Compound; Symmetry; Functional; Elastic Debye temperature [K]
Ga4PtY; Cmcm, No. 63; DFT-PBEsol; 281.3
Sn2AgNi3Sb; Cm, No. 8; DFT-PBEsol; 279.2